r2SCAN+rVV10 run on orthorhombic (Pca2_1) Hf₀.₅Zr₀.₅O₂(001) ferroelectric capacitor with O-terminated RuO₂(100) electrodes at zero bias, 8 cation planes thick, ordered alloy, rutile RuO2 strained to fit the film, abrupt single-domain model, polarization counted from cubic fluorite, with 1 O added for each outermost cation at its top interface (remark: not checked against measurements; carriers spilled into the film in r2SCAN+rVV10, so barriers and fields reflect a pinned band edge, not the interface) finished: voltage on the top electrode that equalizes the depths of the two ferroelectric wells, to first order = 0.85 V